{"formula": "Al₂GeS", "sg": "I-42d", "xc": "HSE06+D3", "calculated band gap [eV]": 1.7}
{"formula": "Cs₂CaBr₄", "sg": "I4/mmm", "xc": "HSE", "calculated band gap [eV]": 5.5}